We ran r2SCAN on polar orthorhombic (Pca21) ZrO2 with Ce on 12.5% of the cation sites ((001) film at -2% biaxial strain, one quasi-random Zr28Ce4O64 cell, uniform polarization reversal through the tetragonal structure) (remark: not checked against measurements) and found that its switching barrier is 25.7 meV per formula unit, its energy of the reversed state relative to the start, with the dopants left in place is 4.4 meV per formula unit and its spontaneous polarization (half the charge switched along c) is 51.9 μC/cm².

We ran LDA on w-GaN:Cr with Cr at 25% of cation sites (fully relaxed, one Ga36Cr12N48 SQS, lowest unconstrained polarization switching pathway found for 48 f.u.) (remark: not checked against measurements; a structure has almost no gap, so the k-mesh may be too coarse; a structure wasn't relaxed in its final electronic state; an electronic state is unsure) and found that its switching barrier is 86.9 meV per formula unit.

We ran LDA on polar orthorhombic (Pca21) Hf0.5Zr0.5O2 with Be on 3.12% of the cation sites and compensating vacancies on 1.56% of the O sites ((001) film at -2% biaxial strain, one quasi-random Zr16Hf15BeO63 cell, uniform polarization reversal with oxygen crossing the cation planes, through Pbcm) (remark: not checked against measurements) and found that its switching barrier is 118.2 meV per formula unit, its energy of the reversed state relative to the start, with the dopants left in place is 3.6 meV per formula unit and its spontaneous polarization (half the charge switched along c) is 65.8 μC/cm².

We ran LDA on w-AlN:Fe with Fe at 16.7% of cation sites (fully relaxed, one Al40Fe8N48 SQS, lowest unconstrained polarization switching pathway found for 48 f.u.) (remark: not checked against measurements; an electronic state is unsure) and found that its switching barrier is 78.9 meV per formula unit.

We ran r2SCAN on the polar Pca2₁ phase of HfO2 with 6.25 cat.% Y and compensating vacancies on 1.56% of O sites (0% biaxially strained (001) film, disorder represented by a single Hf30Y2O63 SQS, concerted polarization flip via Pbcm as the oxygens pass between cations from one side of their plane to the other) (remark: not checked against measurements) and found that its switching barrier is 178.1 meV per formula unit, its energy of the reversed state relative to the start, with the dopants left in place is 3.2 meV per formula unit and its spontaneous polarization (half the charge switched along c) is 68.6 μC/cm².

We ran PBEsol on the polar Pca2₁ phase of ZrO2 with 6.25 cat.% Lu and compensating vacancies on 1.56% of O sites (0% biaxially strained (111) film, disorder represented by a single Zr30Lu2O63 SQS, concerted polarization flip via Pbcm as the oxygens pass between cations from one side of their plane to the other) (remark: not checked against measurements) and found that its switching barrier is 141.2 meV per formula unit, its energy of the reversed state relative to the start, with the dopants left in place is 1.9 meV per formula unit and its spontaneous polarization (half the charge switched along c) is 66.1 μC/cm².

We ran HSE06 on r2SCAN+rVV10 geometries on wurtzite-type AlN with magnesium substituted on 8.33% and tin on 8.33% of the cation sites (zero stress, one Al40Mg4Sn4N48 SQS supercell, coherent switching path through the planar layered-hexagonal structure) (remark: not checked against measurements) and found that its switching barrier is 216.4 meV per formula unit.

When wurtzite AlN with Ca on 16.7% of the cation sites and Zr on 16.7% of the cation sites ((0001) film at 0% biaxial strain, one quasi-random Al32Ca8Zr8N48 cell, uniform polarization reversal through the layered hexagonal structure) is calculated with HSE06 on r2SCAN+rVV10 geometries (remark: not checked against measurements), the switching barrier is 305.1 meV per formula unit.

When the polar Pca2₁ phase of HfO2 with 12.5 cat.% La and compensating vacancies on 3.12% of O sites ((001) thin film, -2% epitaxial strain, one Hf28La4O62 SQS supercell, lowest unconstrained path found for ferroelectric switching of 32 f.u.) is calculated with HSE06 on r2SCAN+rVV10 geometries (remark: not checked against measurements; the polar phase is strongly distorted), the switching barrier is 78.1 meV per formula unit.

When cation-codoped polar orthorhombic HfO2 containing Ca (6.25% of cation sites) and Ta (12.5% of cation sites) (stress-free boundary conditions, one quasirandom Hf26Ta4Ca2O64 simulation cell, whole-cell polarization switching that swaps polar and spacer layers) is calculated with PBEsol (remark: not checked against measurements), the switching barrier is 66.9 meV per formula unit, the energy of the reversed state relative to the start, with the dopants left in place is 4.0 meV per formula unit and the spontaneous polarization (half the charge switched along c) is 53.6 μC/cm².

When polar orthorhombic (Pca21) ZrO2 with Sn on 6.25% of the cation sites ((001) film at 0% biaxial strain, one quasi-random Zr30Sn2O64 cell, uniform polarization reversal through the tetragonal structure) is calculated with LDA (remark: not checked against measurements), the switching barrier is 38.3 meV per formula unit, the energy of the reversed state relative to the start, with the dopants left in place is 0.8 meV per formula unit and the spontaneous polarization (half the charge switched along c) is 54.9 μC/cm².

When polar orthorhombic (Pca21) Hf0.5Zr0.5O2 with Er on 6.25% of the cation sites and compensating vacancies on 1.56% of the O sites ((111) film at -2% biaxial strain, one quasi-random Hf15Zr15Er2O63 cell, lowest unconstrained path found for polarization reversal in 32 formula units) is calculated with r2SCAN+rVV10 (remark: not checked against measurements), the switching barrier is 33.0 meV per formula unit.

We ran r2SCAN on HfO2 (Pca2₁) doped with Ti at 12.5% of the cation sublattice ((001) thin film, in-plane biaxial strain -2%, one Hf28Ti4O64 quasirandom supercell, homogeneous ferroelectric switching with the path passing through the tetragonal polymorph) (remark: not checked against measurements; the tetragonal structure is distorted) and found that its switching barrier is 91.2 meV per formula unit, its energy of the reversed state relative to the start, with the dopants left in place is 2.1 meV per formula unit and its spontaneous polarization (half the charge switched along c) is 60.5 μC/cm².

We ran LDA on polar orthorhombic (space group No. 29) HfO2 with Sr on 3.12% of cation sites, compensating V_O on 1.56% and uncompensated V_O on 1.56% of O sites (unstressed, one Hf31SrO62 SQS, uniform polarization inversion, SA-type oxygen displacement across the cation planes, Pbcm structure on the path) (remark: not checked against measurements) and found that its switching barrier is 153.3 meV per formula unit, its energy of the reversed state relative to the start, with the dopants left in place is 8.0 meV per formula unit and its spontaneous polarization (half the charge switched along c) is 65.4 μC/cm².

We ran r2SCAN+rVV10 on wurtzite-type Al0.67Sc0.33N with zinc substituted on 4.17% and hafnium on 4.17% of the cation sites (fully relaxed, one Al28Sc16Hf2Zn2N48 SQS, lowest unconstrained polarization switching pathway found for 48 f.u.) (remark: not checked against measurements) and found that its switching barrier is 54.7 meV per formula unit.

When wurtzite BeO with Zn on 16.7% of the cation sites (stress-free, one quasi-random Be40Zn8O48 cell, uniform polarization reversal through the layered hexagonal structure) is calculated with r2SCAN+rVV10 (remark: not checked against measurements), the switching barrier is 265.7 meV per formula unit and the energy of the reversed state relative to the start, with the dopants left in place is 0.4 meV per formula unit.